Computed values

Crystal; Case; Theory; Remark; Stable charge state at the a-Si₃N₄ VBM [e]; Stable charge q with the Fermi energy at the amorphous Si₃N₄ conduction-band edge [e]
As substituting for Si near the interface of SiO₂ on Si₃N₄; 1.1 Å into the amorphous SiO2 from interface 2, at a site bonded to 1 N + 3 O; HISS; "one site in one model; shallow levels aren't counted"; 1; -1